Crystal & Space group & Method & Remark & Highest zone-center phonon [cm⁻¹] \\
\hline
Ir4As4TeSe3 & R3 & r²SCAN & without LO-TO splitting & 274 \\